Calculated properties

Crystal	System	Theory	Remark	Result
interstitial-type O defect near the boundary of non-crystalline Al2O3 on non-crystalline InGa3Zn2O8	2.9 Å into the amorphous Al2O3 from interface 2, bonded to 2 O at charge +2, bonded to 3 Al at charge -2	HSE06	one site in one model; this method missed its lab check	effective electron correlation energy, U_eff, of the defect in charge state +1 1.32 eV; effective electron correlation energy, U_eff, of the defect in charge state 0 0.77 eV; effective electron correlation energy, U_eff, of the defect in charge state -1 -0.18 eV
O_i defect in amorphous In-Ga-Zn oxide, cation ratio In:Ga:Zn = 4:1:1	at a site where it rests at charge 0 as a peroxide ion, with O bonded to In at 2.32 Å, In at 2.35 Å, Zn at 2.49 Å, and O bonded to In at 2.24 Å, In at 2.27 Å, In at 2.62 Å	HSE06	a learned potential made the glass; not checked against measurements, and a related check on crystals missed; a single hole may be bound too weakly; one site in one model; includes a lasting rearrangement of the glass	defect correlation energy U_eff -0.91 eV
substitutional nitrogen impurity (N_O) in amorphous InGaZnO4	mean over 4 sites with 3 In + 1 Zn around the replaced O	HSE06	a learned potential made the glass; not checked against measurements, and a related check on crystals missed; a single hole may be bound too weakly	defect correlation energy U_eff 0.49 eV
interstitial O in amorphous In-Ga-Zn oxide (In:Ga:Zn = 1:1:4)	at a site where it rests at charge 0 as a peroxide ion, with O bonded to Zn at 2.00 Å, In at 2.23 Å, and O bonded to Zn at 1.97 Å, Zn at 1.98 Å	HSE06 (relaxed in HSE06)	a learned potential made the glass; not checked against measurements, and a related check on crystals missed; one site in one model; includes a lasting rearrangement of the glass; a lower form of another sort isn't counted	defect correlation energy U_eff -0.57 eV
a C dangling bond (backed by three Si, a C adatom over a second-layer C) near the interface of SiO2 on the polar faces of 4H-SiC (model 2)	0.4 Å into the amorphous SiO2 from interface 1, the Si face, (0001), of 4H-SiC against SiO2	TASK	one site in one model; the same calculation in HSE06 missed its lab check	effective electron correlation energy, U_eff, of the defect in charge state 0 0.87 eV
O_i defect in amorphous In-Ga-Zn oxide, cation ratio In:Ga:Zn = 1:4:1	at a site where it rests at charge 0 as a peroxide ion, with O bonded to Ga at 1.91 Å, Zn at 1.94 Å, and O bonded to Ga at 1.86 Å, In at 2.26 Å	HISS	a learned potential made the glass; not checked against measurements, and a related check on crystals missed; a single hole may be bound too weakly; one site in one model; includes a lasting rearrangement of the glass	defect correlation energy U_eff -1.38 eV
N_O in amorphous In-Ga oxide (In:Ga = 1:5)	at an O site originally bonded to Ga at 1.84 Å, Ga at 1.90 Å, Ga at 1.98 Å	HSE06	a learned potential made the glass; not checked against measurements, and a related check on crystals missed; a single hole may be bound too weakly; one site in one model; includes a lasting rearrangement of the glass	defect correlation energy U_eff -0.32 eV
O_i defect in amorphous In-Ga-Zn oxide, cation ratio In:Ga:Zn = 2:1:2	at a site where it rests at charge 0 as a peroxide ion, with O bonded to Zn at 1.95 Å, In at 2.14 Å, and O bonded to In at 2.17 Å, In at 2.34 Å	HSE06	a learned potential made the glass; not checked against measurements, and a related check on crystals missed; a single hole may be bound too weakly; one site in one model	defect correlation energy U_eff -0.94 eV